DFT results

| compound | symmetry | method | bulk elastic modulus [GPa] |
|---|---|---|---|
| LaY2Lu3N6 | C2/m | PET-MAD-S 1.6 (machine-learned potential) | 149 |
| ordered Cd0.8Mg0.2Se0.1S0.1Te0.8 | P1 | PET-OMat-S+D3(BJ) (machine-learned potential) | 41 |
| FePd4CoPt3 | Cm | EAM (force field) | 239 |
| Mg3La3IrPd2 | P-62m | PET-OMat-S (machine-learned potential) | 63 |